orthorhombic gadolinium ferrite | r²SCAN+U, with HSE06's ε∞ | ε$_s$ 25.6